{"compound": "dehydrated a-SiO2 with 1.4 free OH groups per nm² and strained, exposed Si atoms", "system": "band of the Si-O stretch of OH bonded to Si (mixed with the motion of the slab's own bonds; one mode per cell) at the reacting site before the step O-H* + SiMe3(NMe2) → O-SiMe3* + HNMe2, 1.5 nm² cell", "method": "r2SCAN+rVV10", "remark": "not checked against measurements; one small patch, and a learned potential made the glass", "infrared intensity (per cell, field normal to the surface) [km/mol]": 18}
{"compound": "isolated neutral Mg–Kr atom pair", "system": "lowest electronic state found, positive if the Kr end is positive", "method": "scalar-relativistic r2SCAN", "dipole moment (0.5 Å apart) [D]": 3.02, "dipole moment (0.6 Å apart) [D]": 1.16, "dipole moment (0.7 Å apart) [D]": 2.22, "dipole moment (0.8 Å apart) [D]": 3.43, "dipole moment (0.9 Å apart) [D]": 3.59, "dipole moment (1 Å apart) [D]": 3.65}
{"compound": "cyclo-C(CCH2)CHCHCHCH adsorbed on the Al/Ir-terminated IrAl(110) surface", "method": "RPBE//rev-vdW-DF2", "remark": "the same calculation in rev-vdW-DF2 missed its lab check", "adsorption energy (negative if bound) [eV]": -1.29, "formation energy (against CH4(g) and H2(g)) [eV]": 9.55}
{"compound": "t-phase Hf0.5Zr0.5O2 (P42/nmc) with 12.5% La (cation-site basis) and 3.12% compensating O vacancies (O-site basis)", "system": "stress-free, one quasi-random Hf14Zr14La4O62 cell", "method": "LDA", "remark": "the same calculation in r2SCAN+rVV10 missed its lab check; the tetragonal cell is distorted, and is tetragonal only on average", "energy relative to the polar Pca21 phase [meV per formula unit]": -42.0}
{"compound": "bare Cu(111)", "system": "reaction [C4H9S]* + AlMe2(OiPr) → Me* + [C4H9S]AlMe(OiPr) (AlMe2(OiPr) = isopropoxodimethylaluminium) at a full inhibitor layer of butanethiol (bound by BuSH → C4H9S* + ½ H2; 6.1 per nm²), less one molecule per cell,, 1.48 nm² cell", "method": "r2SCAN+rVV10", "remark": "an unconfirmed saddle", "Bader charge of the reacting Cu atom at the transition state [e]": 0.14, "Bader charge of the reacting S atom at the transition state [e]": -0.80, "Bader charge of the reacting Al atom at the transition state [e]": 2.38, "Bader charge of the reacting C atom at the transition state [e]": -0.41}
{"compound": "clean (11-20)-oriented GaN surface", "system": "reaction Mg(C5H5)2(g) → MgC5H5* + C5H5* (dissociative adsorption; MgC5H5 goes to the Ga atom and C5H5 to the N atom) at two top atoms that surface each other across a trough (bare Ga and bare N), 1.14 nm² cell", "method": "ωB97M-V//r2SCAN+rVV10", "remark": "not checked against measurements; one fragment hasn't reached its own site", "reaction energy (from the separated reactants to the product) [eV]": -0.78}
{"compound": "InGaZnO4 (amorphous, low density, 5.53 g/cm³)", "system": "O atom (neighbours Ga at 1.80 Å (which has 4 O), In at 2.09 Å (5 O), In at 2.23 Å (6 O); 2.73 Å from the defect) at an O vacancy holding two H (charge 0; as two H on metals; the missing O was bonded to 2 In and 1 Zn; nearest metals In at 2.0 Å, Zn at 2.1 Å, In at 2.1 Å, Zn at 3.6 Å and Zn at 3.6 Å)", "method": "HSE06 on r2SCAN geometries", "remark": "such values missed their lab check; a learned potential made the glass", "quadrupole coupling C_Q of ¹⁷O [MHz]": 4.28, "field-gradient asymmetry η": 0.67}
{"compound": "aqueous oxidation of the Si-Si bond of SiH2-SiH2 in the ring SiH2(SiH2)5 (a cluster model of amorphous silicon) by HO2⁻", "system": "3 further explicit waters, etchant at 1 mol/L, multistep oxidation", "method": "ωB97M-V/C-PCM//B3LYP-D4", "remark": "this method missed its lab check; the change with temperature is unreliable", "log10 of the Eyring rate per bond in s⁻¹ (80 °C, 1 mol/L of etchant)": 5.1}
{"compound": "a-InZnO (In:Zn = 1:3)", "system": "O atom (bonded to 3 In and 1 Zn; 2.56 Å from the defect) at an O vacancy (charge +2; the missing O was bonded to 1 In and 3 Zn; nearest metals Zn at 2.1 Å, In at 2.2 Å, Zn at 2.3 Å, Zn at 2.4 Å and In at 3.4 Å)", "method": "HSE06 on r2SCAN geometries", "remark": "such values missed their lab check; a learned potential made the glass; includes a lasting rearrangement of the glass", "quadrupole coupling C_Q of ¹⁷O [MHz]": -4.22}
{"compound": "amorphous In-Ga-Zn oxide (In:Ga:Zn = 1:4:1)", "system": "Ga atom (bonded to 4 O; 3.19 Å from the defect) at interstitial H (charge -1; as a hydroxyl; nearest metals Ga at 2.4 Å, Ga at 2.5 Å, In at 2.6 Å, Ga at 2.7 Å and In at 2.9 Å)", "method": "HSE06 on r2SCAN geometries", "remark": "such values missed their lab check; a learned potential made the glass; metals trap two of the electrons, and in HSE06 such forms are almost never as stable as charge +1; includes a lasting rearrangement of the glass", "quadrupole coupling C_Q of ⁷¹Ga [MHz]": 10.4}
{"compound": "surface reaction Al(CH2CHCH2)(CH3)_ads → Al(CH3)_ads + CH2CHCH2_ads at the Al/Rh-terminated (110) surface of RhAl", "method": "harmonic transition-state theory on r2SCAN+rVV10//rev-vdW-DF2", "remark": "the same calculation in rev-vdW-DF2 missed its lab check on barriers", "log10 of the forward rate constant in s⁻¹ (200 °C)": 11.6, "log10 of the forward rate constant in s⁻¹ (300 °C)": 11.7, "log10 of the forward rate constant in s⁻¹ (400 °C)": 11.8, "log10 of the backward rate constant in s⁻¹ (300 °C, per site at unit coverages)": 6.9}
{"compound": "BN* + * → B* + N* on Ir(111), with * a surface site", "method": "rev-vdW-DF2", "remark": "not checked against measurements", "reaction energy (each species adsorbed separately) [eV]": -0.40}